First-principles data

## R32 Ni3S2(10-11) on F-43m BN(100)
r2SCAN+rVV10 with HSE06 band edges results
remark: this method failed a lab check: a barrier's change between two metals on one substrate
Schottky barrier height for electrons: 4.35 eV
Schottky barrier height for holes: 1.44 eV

## ZnPdF6 (0001)/ZrS2 (0001) heterojunction
r2SCAN+rVV10 with HSE06 band edges results
hole barrier from ZnPdF6 into ZrS2: -3.11 eV
electron barrier from ZrS2 into ZnPdF6: -0.880 eV

## IrO2 (100)/Be (0001) interface
r2SCAN+rVV10 results
work of separation: 6.18 J m⁻²
shortest nearest-neighbour distance across the interface: 1.52 angstrom
contact potential difference Φ(IrO2) − Φ(Be): 0.693 eV

## junction between Ga0.5In0.5As and In0.25Al0.75As0.6875Sb0.3125 (substrate: InP(001))
HSE06+SOC results
electron barrier from Ga0.5In0.5As into In0.25Al0.75As0.6875Sb0.3125: 0.906 eV
hole barrier from Ga0.5In0.5As into In0.25Al0.75As0.6875Sb0.3125: 0.0116 eV
theoretical Eg(In0.5Ga0.5As): 0.652 eV
theoretical Eg(In0.25Al0.75As0.6875Sb0.3125): 1.57 eV

## P42/nmc ZrO2(001) on Pcca BiGaO3(100), fit 2
r2SCAN+rVV10 results
work of separation: 1.92 J m⁻²
shortest nearest-neighbour distance across the interface: 2.18 angstrom
interface dipole barrier: 2.09 eV

## ZnSiN2 (010)/rhombohedral Ga2O3 (01-12) heterojunction
r2SCAN+rVV10 with HSE06 band edges results
hole barrier from ZnSiN2 into Ga2O3: 1.02 eV
electron barrier from Ga2O3 into ZnSiN2: 1.27 eV

## monolayer Bi2Se3 on RuO2(110)
r2SCAN+rVV10 with HSE06 band edges results
remark: this method failed a lab check: a barrier's change between two contacts, against spectra
Schottky barrier height for holes: 0.982 eV

## junction between Ga0.1875In0.8125As and Ga0.75In0.25As (substrate: InP(001))
HSE06+SOC results
electron barrier from Ga0.1875In0.8125As into Ga0.75In0.25As: 0.187 eV
hole barrier from Ga0.1875In0.8125As into Ga0.75In0.25As: 0.000515 eV
theoretical Eg(In0.8125Ga0.1875As): 0.421 eV
theoretical Eg(In0.25Ga0.75As): 0.609 eV

## YF3 (101)/Ge (111) interface
r2SCAN+rVV10 results
work of separation: 0.610 J m⁻²
shortest nearest-neighbour distance across the interface: 1.89 angstrom
interface dipole barrier: -0.687 eV

## monoclinic Tl2Ge2O7 [#14]
r2SCAN results
ΔHf: -1.32 eV per atom

## monolayer SnS contacted by HfSiS
r2SCAN+rVV10 with HSE06 band edges results
remark: this method failed a lab check: a barrier's change between two contacts, against spectra
Schottky barrier height for electrons: 1.58 eV
Schottky barrier height for holes: 0.562 eV

## monoclinic HfO2 (10-1)/ZnTe (110) interface
r2SCAN+rVV10 results
work of separation: 0.761 J m⁻²
shortest nearest-neighbour distance across the interface: 1.85 angstrom
interface dipole barrier: -0.907 eV

## hexagonal barium thorium nitride (BaThN2) [#194]
HSE06 results
theoretical direct band gap: 1.50 eV

## alpha-Zn3P2
an optimally tuned hybrid with spin-orbit coupling results
theoretical Eg: 1.18 eV
measured: band gap = 1.5 eV (300 K, direct)

## hexagonal CuY3GeS7 [#173], (10-10) facet
r2SCAN results
surface energy: 0.67 J m⁻²

## LiCl (100)/Ca2V2O7 (101) heterojunction
r2SCAN+rVV10 with HSE06 band edges results
hole barrier from LiCl into Ca2V2O7: -0.488 eV
electron barrier from Ca2V2O7 into LiCl: 2.90 eV

## P6/mmm NbAu2(11-20) on F-43m BeTe(110)
r2SCAN+rVV10 with HSE06 band edges results
remark: this method failed a lab check: a barrier's change between two metals on one substrate
Schottky barrier height for electrons: 1.35 eV
Schottky barrier height for holes: 1.03 eV

## Fm-3m Na2O(111) on R-3m MgCN2(01-12)
r2SCAN+rVV10 results
work of separation: 0.465 J m⁻²
shortest nearest-neighbour distance across the interface: 2.00 angstrom
interface dipole barrier: -1.80 eV

## ZnPdF6 (0001)/Si (111) interface
r2SCAN+rVV10 results
work of separation: 4.28 J m⁻²
shortest nearest-neighbour distance across the interface: 1.60 angstrom
interface dipole barrier: 3.60 eV

## junction between NaTaO3 and Ag0.5Na0.5NbO3 (substrate: SrTiO3(001))
a dielectric-dependent hybrid+SOC results
remark: this method failed a lab check: barrier for electrons
electron barrier from NaTaO3 into Ag0.5Na0.5NbO3: -0.937 eV

## NbGa3 (001)/LaSF (001) Schottky contact
r2SCAN+rVV10 with HSE06 band edges results
remark: this method failed a lab check: a barrier's change between two metals on one substrate
Schottky barrier height for electrons: -0.0526 eV
Schottky barrier height for holes: 2.41 eV

## SnO (001)/Ba3SiO5 (001) interface, coincidence cell 2
r2SCAN+rVV10 results
work of separation: 0.445 J m⁻²
shortest nearest-neighbour distance across the interface: 2.10 angstrom
interface dipole barrier: 3.69 eV

## KF (100)/SrSiO3 (11-1) heterojunction
r2SCAN+rVV10 with HSE06 band edges results
hole barrier from KF into SrSiO3: -0.891 eV
electron barrier from SrSiO3 into KF: 1.05 eV

## Fm-3m Cu(111) on P42/mnm MgF2(110)
r2SCAN+rVV10 with HSE06 band edges results
remark: this method failed a lab check: a barrier's change between two metals on one substrate
Schottky barrier height for electrons: 2.95 eV
Schottky barrier height for holes: 6.68 eV